Crystal & Space group & System & Functional & Remark & Formation energy [eV/atom] & experiment \\
\hline
AlZn$_{4}$La$_{5}$ & P4/mmm & - & r²SCAN & - & -0.3 & - \\
Sc2TaV5Ru8 & I4/mmm & - & GGA-PBEsol & - & -0.3 & - \\
Sn$_{8}$CdMgTe$_{10}$ & P4/m & - & SOGGA & - & -0.3 & - \\
Bi$_{2}$Sb$_{2}$AsP$_{3}$ & Cm & - & GGA-PBEsol & - & 0.0 & - \\
Zr$_{5}$Hf$_{3}$O$_{4}$ & Imm2 & - & MACE-MPA-0 (machine-learned potential) & - & -1.9 & - \\
Cs2Cu2Cd2Se3S & Cm & - & HSE & - & -0.8 & - \\
ReWSe$_{4}$ & Pmmn & free-standing 2D crystal, number of layers: 1 & HSE06+D3(BJ) & doubtful: it includes the strain energy of another functional's geometry & -0.2 & - \\
BiCuSe$_{2}$ & Pnma & - & r2SCAN+SOC & doubtful: it includes the strain energy of another functional's geometry & -0.3 & BiCuSe2 (phase not stated): formation enthalpy = -105.9 kJ/mol, or -0.2744 eV/atom (298 K, EMF) \\
Zn$_{3}$Hg$_{2}$S$_{4}$Se & I$\bar{4}$m2 & - & HSE & - & -0.6 & - \\
Ni$_{3}$Co$_{4}$ & Immm & - & GGA-PBEsol & - & 0.0 & - \\
Mg$_{2}$TeO$_{5}$ & C2/c & - & LAK & doubtful: it includes the strain energy of another functional's geometry & -2.2 & - \\
PoBiBr & P3m1 & free-standing 2D crystal, number of layers: 1 & rVV10 & - & -0.4 & - \\
Ir$_{4}$YGe$_{6}$ & I$\bar{4}$2m & - & rev-vdW-DF2 & doubtful: it includes the strain energy of another functional's geometry & -0.4 & - \\
Hg$_{2}$Cd$_{3}$S$_{4}$Se & I$\bar{4}$m2 & - & HSE & - & -0.6 & - \\
MoCrC2 & P63/mmc & - & LDA & doubtful: it includes the strain energy of another functional's geometry & -0.1 & - \\
WCaSrO$_{5}$ & P1 & - & LAK & doubtful: it includes the strain energy of another functional's geometry & -3.0 & - \\
Sc2Pt2In & P4/mbm & - & LDA & doubtful: it includes the strain energy of another functional's geometry & -1.1 & - \\
CoTi$_{3}$Hf$_{3}$Sb$_{2}$ & P$\bar{6}$2m & - & LDA & - & -0.5 & - \\
Pd$_{4}$RhCa$_{5}$ & P4/mmm & - & HSE & doubtful: it includes the strain energy of another functional's geometry & -0.7 & - \\
InAl5P2BiAs3 & P1 & - & GGA-PBEsol & - & -0.3 & - \\
Hf$_{4}$SbAsP$_{2}$ & P$\bar{6}$m2 & - & GGA-PBEsol & - & -1.2 & - \\
PtZnIn & F-43m & - & GGA-PBEsol & - & -0.4 & - \\
Al$_{4}$Pd$_{5}$Mg & P4/mmm & - & PET-MAD-S 1.6 (machine-learned potential) & - & -0.9 & - \\
AlRu$_{4}$Ta$_{3}$ & R$\bar{3}$m & - & r²SCAN & - & -0.6 & - \\